DFT results

When Mg<sub>4</sub>MnAu<sub>5</sub> (P4/mmm) is calculated with r²SCAN, the nearest neighbours (Mn–Au) is 2.78 Å and the nearest neighbours (Mg–Au) is 2.83 Å.